## Rb$_2$SiP$_2$ (space group Ibam, No. 72), on the lattice of K2SiP2
r2SCAN0 results
calculated E$_g$ (direct): 3.505 eV